Simulation summary

Crystal & Space group & System & Theory & Result \\
\hline
half-Heusler ZrRhBi & - & constrained to the ZrRhSb lattice & r2SCAN meta-GGA & theoretical smallest direct gap 1.864 eV \\
In3BP4 & P-4m2 & - & r2SCAN meta-GGA & volume 21.7 Å³/atom \\